Calculated properties

When Pt2 Sb1 Te2 (P63/mmc, no. 194) is calculated with r2SCAN+rVV10, the DOS at the Fermi level (SOC included) is 0.34 per eV per atom. When tungsten mononitride (Cm, no. 8) is calculated with r2SCAN, the DOS at the Fermi level (SOC included) is 0.10 per eV per atom and the cohesion energy calculated with SO coupling is 6.62 eV atom⁻¹. When SbAs2 (C2/m) is calculated with r2SCAN+rVV10, the DOS at the Fermi level (SOC included) is 0.07 per eV per atom. We ran r2SCAN+rVV10 on Am1 I2 Se2 (P-1, no. 2) and found that its DOS at the Fermi level (SOC included) is 0.29 per eV per atom. When Fe1 Sb1 Te1 (P21/c, no. 14) is calculated with r2SCAN, the DOS at the Fermi level (SOC included) is 0.14 per eV per atom. When Ag3 Bi1 O4 (P-43n, no. 218) is calculated with r2SCAN, the DOS at the Fermi level (SOC included) is 0.47 per eV per atom. We ran r2SCAN+rVV10 on Ge2 Te3 (R-3m, no. 166) and found that its DOS at the Fermi level (SOC included) is 0.53 per eV per atom. We ran r2SCAN on ullmannite (nickel antimony sulfide) and found that its DOS at the Fermi level (SOC included) is 0.41 per eV per atom. We ran r2SCAN+rVV10 on CuGeAsTe (R3m) and found that its DOS at the Fermi level (SOC included) is 0.25 per eV per atom. When polonium (Pm-3m, no. 221) is calculated with r2SCAN+rVV10, the DOS at the Fermi level (SOC included) is 0.57 per eV per atom. When hafnium silicon selenide (P4/nmm, no. 129) is calculated with r2SCAN+rVV10, the DOS at the Fermi level (SOC included) is 0.09 per eV per atom. When Au4 Ge4 La3 (Immm, no. 71) is calculated with r2SCAN, the DOS at the Fermi level (SOC included) is 0.28 per eV per atom.